Simulation summary

1. one Cu atom on free-standing monolayer h-BN with a four-atom hole (one N and its three neighbours) whose 6 rim atoms are replaced by O, at the transition state for passing through: r²SCAN+rVV10 ΔE_def(sheet) 0.02 eV